First-principles data

Al₃Sc (Pm-3m), L1_2 structure, uniaxial strain normal to (110), lateral lattice fixed / RPBE (remark: not checked against measurements; in r2SCAN an instability sets in before the peak) / ideal strength in uniaxial strain (first peak of the true stress): 13.7 GPa / engineering tensile strain at the peak stress: 36 %
WC (P-6m2), WC-type, uniaxial strain perpendicular to (10-10), lateral lattice parameters fixed / r²SCAN (remark: not checked against measurements) / ideal strength in uniaxial strain (first peak of the true stress): 75.8 GPa / engineering tensile strain at the peak stress: 21 % / ratio of the ideal strength to the longitudinal modulus: 0.103